DFT results

hydroxylated (-111) surface of monoclinic HfO2 with 2.3 terminal and 2.3 bridging OH groups per nm², Si atom (in Cl3Si; bonded to 3 Cl, and to 2 O of the surface) of the adsorbed product of the step O-H* + SiCl4 → O-SiCl3* + HCl, θ = 0.76 nm⁻²
functional: r2SCAN+rVV10
remark: the product may have lower forms
min. Si-Cl bond distance: 2.12 angstrom
max. Si-Cl bond distance: 2.19 angstrom
minimum Si–O bond distance to the substrate: 1.63 angstrom
longest Si–O bond length to the surface: 1.80 angstrom
vertical distance above the highest heavy atom of the adsorbate-free surface: 0.6 angstrom

clean NiSi(010) surface (indexed in Pnma with b as the shortest axis), Si atom (in Cl4Si2; bonded to 2 Cl and Si, and to Si of the surface) of reacted Si2Cl6 (split into Cl4Si2 (on Ni and Si) and 2 × Cl (on Si)), θ = 0.89 nm⁻²
functional: r2SCAN+rVV10
remark: the thin slab distorts; the surface is metastable, as it has a lower form; other products may be lower
min. Si-Cl bond distance: 2.05 angstrom
max. Si-Cl bond distance: 2.27 angstrom
interatomic distance between bonded Si atoms: 2.37 angstrom
bond length from adsorbate Si to surface Si: 2.36 angstrom
vertical distance above the highest heavy atom of the adsorbate-free surface: 2.1 angstrom